{"compound": "Cu₂Te", "space_group": "#12", "method": "r2SCAN+D3(BJ)-ATM", "density of states N(E) averaged over approximately E_F ± 0.4 eV [states/eV per atom]": 0.225}
{"compound": "YTaN₂", "space_group": "#194", "system": "Y-site Lu (Lu_Y), 1 out of 8", "method": "r²SCAN", "density of states N(E) averaged over approximately E_F ± 0.4 eV [states/eV per atom]": 0.034}